When a neutral titanium antisite on the strontium site (TiSr) in tetragonal SrTiO₃ (40-site supercell) is calculated with GGA-PBEsol (remark: doubtful: the moment doesn't fit the electron count, so bands are partly filled on this k-mesh), the total spin moment ms of the cell is 0.558 Bohr magnetons and the max. atomic spin moment ms is 0.738 Bohr magnetons.
We ran SCAN on Hf₂IrAgSn₂ (space group R3m, rhombohedral) and found that its calculated largest Eg near the Fermi energy is 0.944 eV and its calculated occupied-unoccupied gap is 0.944 eV.
When the (010) face of Pb₂TiSnO₆ (space group Amm2, orthorhombic) (d_slab = 16.0 Å) is calculated with DFT-LDA (remark: doubtful: it includes the strain energy of another functional's geometry), the surface formation energy is 0.83 J/m2.
In the lab, TaC (Fm-3m) shows a work function of 3.8 eV. When the (110) face of zinc blende TaC (d_slab = 10.2 Å) is calculated with GGA-PBEsol, the E_vac − EF is 4.08 eV.